Simulation summary

| Compound | Symmetry | Case | Method | Work function φ [eV] |
|---|---|---|---|---|
| Pd2 S2 Y7 | Imm2, No. 44 | (010) slab, 22.3 Å film | r2SCAN meta-GGA | 3.6 |